{"formula": "O-vacancy defect in amorphous InGaZnO4", "case": "realization no. 1 of the 168-atom cell", "xc": "HSE06 (relaxed in HSE06) + transition-state theory with r2SCAN prefactors", "remark": "a learned potential made the glass; not checked against measurements; the highest saddle's energy is only estimated", "log10 of the defect diffusivity in cm²/s, charge +2, 100 °C": -22.9, "log10 of the defect diffusivity in cm²/s, charge +2, 200 °C": -18.3, "log10 of the defect diffusivity in cm²/s, charge +2, 300 °C": -15.3, "log10 of the defect diffusivity in cm²/s, charge +2, 400 °C": -13.3}
{"formula": "cubic rocksalt (B1) GaN with zinc and hafnium substituting 4.17% and 4.17% of the cations, respectively", "case": "fully relaxed, single Ga44Zn2Hf2N48 SQS", "xc": "DFT-PBEsol", "remark": "the same calculation in r2SCAN+rVV10 missed its lab check", "ΔE vs. wurtzite (B4) [meV per formula unit]": 767.7}
{"formula": "CaF2 in its bulk form", "sg": "Fm-3m", "case": "etch reaction CaF2(s) + 2 HCl(g) → CaCl2(g) + 2 HF(g)", "xc": "RPBE//r2SCAN+rVV10", "remark": "only r2SCAN+rVV10 has a lab check's verdict", "overall ΔE per removed atom [eV]": 2.86}
{"formula": "Sb atom adsorbed on divacancy-defective free-standing graphene", "xc": "HSE06+rVV10 on r2SCAN+rVV10 geometries", "remark": "not checked against measurements; leaving the opening costs more", "permeation barrier across the sheet, referenced to the landing site [eV]": 0.78}
{"formula": "AlN(10-10) with every surface Al capped by one NH2 and every surface N by one H", "case": "reaction N-AlMeCl* + H → N-AlCl(CH2)* + H2 (hydrogen abstraction by a radical; following N-H* + AlMe2Cl → N-AlMeCl* + CH4; the grafted Al is bonded to one N and one NH2 of the surface), cell area 0.93 nm²", "xc": "RPBE//r2SCAN+rVV10", "remark": "not checked against measurements", "reaction energy with reactants and products at infinite separation [eV]": -0.27, "E(adsorbed products before desorption) − E(separated reactants) [eV]": -0.24, "desorption energy of the gas-phase product [eV]": -0.02}
{"formula": "Mg-Hf codoped zincblende GaN with 25% and 25% of the cations replaced, respectively", "case": "fully relaxed, single Ga24Mg12Hf12N48 SQS", "xc": "r2SCAN+rVV10", "remark": "the same calculation in HSE06 missed its lab check", "theoretical Eg (counting any defect levels) [eV]": 2.0}
{"formula": "uncovered (110) face of tungsten", "case": "C atom (bonded to 3 H and C) of intact adsorbed BuOH, coverage 0.88 × 10¹⁴ cm⁻²", "xc": "r2SCAN+rVV10", "distance from C to its nearest bonded H neighbour [Å]": 1.09, "largest bond length d(C–H) [Å]": 1.10, "interatomic distance between bonded C atoms [Å]": 1.52, "height relative to the topmost heavy atom of the surface before adsorption [Å]": 3.9}
{"formula": "Si–N bond cleavage by HF together with H3O⁺ in the silicon nitride cluster model SiF3-NHSiH3 in aqueous solution", "case": "associative mechanism, 3 additional explicit waters, preformed etchant complex at 1 mol/L", "xc": "ωB97M-V/SMD//B3LYP-D4", "remark": "this method missed its lab check; rough, as its top isn't a saddle; ωB97M-V's Si-N barriers are far below those from measured etch rates", "Gibbs free energy of activation ΔG‡ at 25 °C for the greatest climb from the reactants or any previously reached minimum (whether or not on the path) [kJ/mol]": 54.8, "log10 of the Eyring rate constant per bond (s⁻¹) at 25 °C and 1 M preassociated etchant": 3.2}
{"formula": "reaction of HF with SiHF2–GeH3 (model compound for SiGe) that cleaves the Si–Ge linkage in aqueous solution", "case": "3 additional explicit H₂O, etchant at 1 mol L⁻¹, associative reaction path", "xc": "ωB97M-V/SMD//B3LYP-D4", "remark": "this method missed its lab check; ωB97M-V's barriers for Ge and SiGe are far above those from measured etch rates", "maximum Gibbs energy rise from the reactants or any minimum to a later transition state at 25 °C [kJ/mol]": 64.1, "log₁₀(k_TST/s⁻¹) per bond (25 °C, [etchant] = 1 M)": 1.6, "log_10 of the second-order transition-state theory rate constant per bond in M⁻¹ s⁻¹ (25 °C, dilute limit)": 1.6}
{"formula": "tungsten silicide (WSi2)", "sg": "I4/mmm, no. 139", "case": "free-standing [110] nanowire (d = 0.48 nm), modeled as a periodic W2Si4 cell of 6 atoms", "xc": "PBEsol + non-self-consistent spin-orbit coupling on rescaled r2SCAN geometries", "remark": "partly reconstructed from the ideal cut; run without spin, though it may be magnetic", "g(EF), electronic density of states per atom at the Fermi level [states/(eV atom)]": 0.513}
{"formula": "a-Al2O3 with an OH site density of 7.2 sites/nm²", "case": "reaction O-H* + MoO2Cl2 → O-MoO2Cl* + HCl at a full inhibitor layer of bis(dimethylamino)dimethylsilane (bound by SiMe2(NMe2)2 + H* → SiC4H12N* + C2H7N; 1.8 per nm²), 1.11 nm² periodic slab, gas held at 10 Pa", "xc": "transition-state theory on r2SCAN+rVV10", "remark": "not checked against measurements; one patch of a glass that a learned potential made; the slab has a lower form; with estimated vibrations", "log₁₀ of the net reaction rate per surface site (s⁻¹) at 250 °C, side reactions ignored": 1.8, "log₁₀ of the net reaction rate per surface site (s⁻¹) at 400 °C, side reactions ignored": 1.9, "log₁₀ of the net reaction rate per surface site (s⁻¹) at 550 °C, side reactions ignored": 1.5}
{"formula": "MoSSe/MoSSe bilayer (AbA BcB, bottom layer Se-Mo-S, top layer S-Mo-Se, both read upward)", "case": "stacking notation starts at the bottom, capitals mark anions", "xc": "optB86b-vdW", "remark": "not checked against measurements", "vacuum-aligned VBM (upper-side vacuum) [eV]": -4.848, "E_CBM − E_vac (top side) [eV]": -3.907}
{"formula": "gas-phase reaction NbI5 → NbI4 + I", "xc": "a collision-limit estimate on CCSD(T)//PBE0-D3(BJ) with Lindemann falloff", "remark": "not checked against measurements", "log10 of the upper-bound first-order rate constant (s⁻¹) at 300 °C under 100 Pa of N2": 2.9}
{"formula": "MoO2(ads) → MoO(ads) + O(ads) on tetragonal MoSi2(112) (Si termination, O precoverage 12.1 nm⁻²)", "case": "supercell area of 1.24 nm²", "xc": "optB88-vdW//rev-vdW-DF2", "remark": "this method puts whole depositions too far uphill; the surface itself rearranges; the layer rearranges into a higher form than its reference, and a lower one may exist; an adsorbed atom has sunk below the surface; the layer has a lower arrangement that the search missed; may include a further rebuilding of the surface; the products may have a lower form, or attract", "reaction energy with each species adsorbed separately [eV]": 0.45}
{"formula": "interstitial Ca solute atom in hydrogen-containing amorphous silicon nitride (SiN:H, 20% H)", "case": "charge state 0, averaged over the lowest-energy site in each cell", "xc": "DFT-r2SCAN", "remark": "not checked against measurements; the glass is a bond-switching model; the guest binds to a flaw of the glass in some cells", "E_sol vs. bulk Ca [eV]": -2.38, "solution energy relative to a free calcium atom [eV]": -4.48}
{"formula": "gaseous SnMe3", "case": "name: trimethyltin", "xc": "binary-encounter-Bethe (BEB) theory on Hartree-Fock orbitals with an ωB97M-V threshold", "remark": "not checked against measurements", "electron-impact ionisation rate coefficient for Maxwellian electrons at kT = 2 eV [m³/s]": 8e-16, "electron-impact ionisation rate coefficient for Maxwellian electrons at kT = 3 eV [m³/s]": 4.5e-15, "electron-impact ionisation rate coefficient for Maxwellian electrons at kT = 5 eV [m³/s]": 2.3e-14, "electron-impact ionisation rate coefficient for Maxwellian electrons at kT = 10 eV [m³/s]": 1.1e-13}
{"formula": "halite-type GaN with scandium replacing 45.8% of the host cations", "case": "fully relaxed, single Ga26Sc22N48 SQS", "xc": "DFT (LDA)", "remark": "the same calculation in r2SCAN+rVV10 missed its lab check", "ΔE vs. wurtzite (B4) [meV per formula unit]": 147.7}
{"formula": "a-InGaZnO (In:Ga:Zn = 1:2:1)", "case": "O atom (neighbours Ga at 1.88 Å (which has 4 O), Ga at 1.94 Å (4 O), In at 2.16 Å (5 O), Zn at 2.29 Å (4 O); 2.33 Å from the defect) at an O vacancy (charge +2; the missing O was bonded to 2 Ga and 1 Zn; nearest metals Zn at 2.2 Å, Ga at 2.3 Å, Ga at 2.3 Å, Ga at 3.0 Å and Ga at 3.2 Å)", "xc": "LAK ΔSCF on r2SCAN geometries", "remark": "not checked against measurements; a learned potential made the glass; without the cell's charged background, about 0.2 eV higher per unit of positive charge", "O 1s BE shift vs. mean O BE of the defect-free film [eV]": 0.95}
{"formula": "Σ3 (112)[1-10] symmetric tilt grain boundary in bcc Ta", "xc": "DFT-PBEsol", "remark": "the same calculation in r2SCAN missed its lab check", "σGB (grain boundary energy) [J/m²]": 0.272}
{"formula": "amorphous Si3N4 with 4.3 NH2 and 4.3 NH per nm²", "case": "reaction [CH3O3S]* + Ru(EtCp)2 → EtCp* + [CH3O3S]Ru(EtCp) (Ru(EtCp)2 = bis(ethylcyclopentadienyl)ruthenium) at a full inhibitor layer of methanesulfonic acid (bound by MeSO3H + NH2* → CH3SO3* + NH3; 3.4 per nm²), 1.16 nm² cell, gas at 10 Pa", "xc": "transition-state theory on HSE06-D3(BJ)//r2SCAN+rVV10", "remark": "not checked against measurements; from a constrained structure, not a true saddle; its edge-sharing tetrahedra may be unusually reactive; one patch of a glass that a learned potential made; the final products' energy is unknown; the slab has a lower form; with estimated vibrations", "log₁₀ of the net reaction rate per surface site (s⁻¹) at 150 °C, side reactions ignored": -64.3, "log₁₀ of the net reaction rate per surface site (s⁻¹) at 250 °C, side reactions ignored": -52.3, "log₁₀ of the net reaction rate per surface site (s⁻¹) at 350 °C, side reactions ignored": -44.1}
{"formula": "bimolecular gas-phase exchange TiCl4 + Si2H6 → TiHCl3 + SiH3SiH2Cl", "xc": "r2SCAN-D4//ωB97X-D3(BJ)", "remark": "not checked against measurements", "activation enthalpy ΔH‡ at 298 K for the singlet pathway from isolated reactants [kJ/mol]": 116.2}
{"formula": "Ti substituting for one Si atom 2.1 Å beneath the Ru/Si-terminated (110) surface of CsCl-type RuSi", "xc": "r2SCAN+rVV10 on rescaled rev-vdW-DF2 geometries", "remark": "the same calculation in rev-vdW-DF2 missed its lab check on pure metals", "energy to replace one silicon atom with titanium using the elemental solids as reservoirs [eV]": -1.23, "energy of segregation from the corresponding site 4.2 Å deep to this site (negative if favorable) [eV]": -0.14}
{"formula": "the gas-phase reaction AsH2Br → AsH + HBr", "xc": "transition-state theory on PBE0-D3(BJ)//ωB97M-V", "remark": "not checked against measurements; the products need a change of spin", "log10(k∞/s⁻¹) at 200 °C": -10.4, "log10(k∞/s⁻¹) at 300 °C": -6.1, "log10(k∞/s⁻¹) at 400 °C": -3.0}
{"formula": "clean (111) facet of Cu", "case": "reaction Hf(NMe2)4 → Hf(NMe2)3* + NMe2* (Hf(NMe2)4 = tetrakis(dimethylamido)hafnium) at a full inhibitor layer of iodoethane (bound by EtI → C2H5* + I*; 2.7 per nm²), surface cell area 1.48 nm²", "xc": "optB88-vdW//r2SCAN+rVV10", "remark": "not checked against measurements; the inhibitors move aside, over an unknown barrier", "final-state energy with products adsorbed, relative to reactants at infinite separation [eV]": -0.06}